DFT results

NH2 on hydroxyl-covered rutile SnO2 (110) with μ1-OH and bridging OH densities of 4.7 and 4.7 nm⁻², respectively (adsorbed as the whole molecule, 0.78 per square nanometre) was studied in ωB97M-V//r²SCAN+rVV10 (remark: not checked against measurements; depends on the slab's thickness; at best metastable, as a reacted form is lower in r2SCAN+rVV10), where its adsorption energy, defined as E(adsorbate/surface) − E(surface) − E(free adsorbate) equals -0.38 eV.

MgCp2 adsorbed on Ge(100)-(2×1), with one OH and one H on each dimer, and every OH on the same side of the row (coverage 0.78 per nm², intact) was studied in HSE06-D3//r²SCAN+rVV10 (remark: not checked against measurements; partly dissociated, with a bond stretched by over 18%), where its adsorption energy, defined as E(adsorbate/surface) − E(surface) − E(free adsorbate) equals -1.12 eV.

adsorbed N2H4 on bare Al(111) (adsorbed as the whole molecule, 0.91 per square nanometre) was studied in rev-vdW-DF2 (remark: the same calculation in r2SCAN+rVV10 missed its lab check), where its adsorption energy, defined as E(adsorbate/surface) − E(surface) − E(free adsorbate) equals -0.85 eV.

Within vdW-DF2, (dimethylamino)silane on clean Cu(110) (adsorbed as the whole molecule, 0.93 per square nanometre) (remark: the same calculation in r2SCAN+rVV10 missed its lab check; at best metastable, as a reacted form is lower in r2SCAN+rVV10) is found to have an adsorption energy, defined as E(adsorbate/surface) − E(surface) − E(free adsorbate) of -0.70 eV.

ZrCl4 on chlorine-treated α-Al2O3(0001) with 5.1/nm² terminal Cl and 5.1/nm² bridging OH (adsorbed as the whole molecule, 0.73 per square nanometre) was studied in rev-vdW-DF2//r²SCAN+rVV10 (remark: not checked against measurements), where its adsorption energy, defined as E(adsorbate/surface) − E(surface) − E(free adsorbate) equals -0.27 eV.

BCl3 adsorbed on hydroxylated MgO(111), with 13.1 bridging OH per nm² (coverage 1.09 per nm², intact) was studied in RPBE-D3//r²SCAN+rVV10 (remark: not checked against measurements; a bond of the surface opens), where its adsorption energy, defined as E(adsorbate/surface) − E(surface) − E(free adsorbate) equals -1.86 eV.

Within rev-vdW-DF2, adsorbed HI on Al-terminated RuAl(100) carrying 13.0 pre-adsorbed O per nm² (lateral cell area: 1.07 nm²) (remark: this method missed its lab check on clean surfaces; the surface itself rearranges; the layer rearranges into a lower form than its reference; the layer has a lower arrangement that the search missed; may include a further rebuilding of the surface) is found to have an energy of adsorption (negative = exothermic) of -0.34 eV and a coverage-induced change in adsorption energy from the clean surface (positive if weaker) of 0.02 eV.

ZrF3 adsorbed on Al-terminated D023-ZrAl3(110) was studied in RPBE//rev-vdW-DF2 (remark: the same calculation in rev-vdW-DF2 missed its lab check), where its energy of adsorption (negative = exothermic) equals -1.93 eV and its energy of formation from Zr(s), HF(g) and H2(g) equals -5.40 eV.

Within HSE06-D3//r²SCAN+rVV10, Hf(NMe2)4 adsorbed on bare 4H-SiC(11-20) (adsorbed as the whole molecule, 0.93 per square nanometre) (remark: the same calculation in r2SCAN+rVV10 missed its lab check; partly dissociated, with a bond stretched by over 18%) is found to have an adsorption energy, defined as E(adsorbate/surface) − E(surface) − E(free adsorbate) of -6.11 eV.

WO2Cl2 on Si-terminated tetragonal WSi2(112) with 4.8 CH3 nm⁻² preadsorbed (lateral cell area: 1.24 nm²) was studied in optB88-vdW//rev-vdW-DF2 (remark: the same calculation in rev-vdW-DF2 missed its lab check on clean surfaces; the surface itself rearranges; the layer rearranges into a higher form than its reference, and a lower one may exist), where its energy of adsorption (negative = exothermic) equals -1.27 eV.

Within RPBE-D3//r²SCAN+rVV10, MgCp2 adsorbed on bare β-Ga2O3(010) (adsorbed as the whole molecule, 0.73 per square nanometre) (remark: not checked against measurements; partly dissociated, with a bond stretched by over 18%; the surface is metastable, as it has a lower form; a bond of the surface opens) is found to have an adsorption energy, defined as E(adsorbate/surface) − E(surface) − E(free adsorbate) of -4.06 eV.

EtNH2 adsorbed on Si(111), with one H on each top Si atom (coverage 0.87 per nm², intact) was studied in HSE06-D3//r²SCAN+rVV10 (remark: not checked against measurements), where its adsorption energy, defined as E(adsorbate/surface) − E(surface) − E(free adsorbate) equals -0.28 eV.

O3 adsorbed on the (10-15) face of ruthenium with an existing adlayer of 1.8 acac/nm² (1.69 nm² cell, acac: acetylacetonate) was studied in rev-vdW-DF2 (remark: this method missed its lab check on clean surfaces; the program warned about an electronic state; includes a transfer of charge that depends on the cell, and is probably overstated; an adsorbed state may be short-lived; only a state on top of the layer, and a chemisorbed one may have been missed; it may split as it lands), where its energy of adsorption (negative = exothermic) equals -0.74 eV.

atomic Cl adsorbed on Ni-terminated δ-Ni2Si(100) (axes b < a < c) precovered with 7.6 O per nm² (lateral cell area: 1.05 nm²) was studied in RPBE//rev-vdW-DF2 (remark: the same calculation in rev-vdW-DF2 missed its lab check on clean surfaces; the surface itself rearranges; the layer has a lower arrangement that the search missed; may include a further rebuilding of the surface), where its energy of adsorption (negative = exothermic) equals -3.01 eV.

TiCpCl3 adsorbed on Si-terminated C54-TiSi2(111) precovered with 5.1 I per nm² (lateral cell area: 1.36 nm²) was studied in RPBE//rev-vdW-DF2 (remark: the same calculation in rev-vdW-DF2 missed its lab check on clean surfaces), where its energy of adsorption (negative = exothermic) equals 0.49 eV and its coverage-induced change in adsorption energy from the clean surface (positive if weaker) equals 0.12 eV.

Al(CH2CHCH2)(N(CH3)2)2 adsorbed on Al-terminated Ni2Al3(10-11) was studied in rev-vdW-DF2 (remark: this method missed its lab check), where its energy of adsorption (negative = exothermic) equals -3.43 eV and its formation energy (reference phases: Al(s), CH4(g), NH3(g), H2(g)) equals 3.24 eV.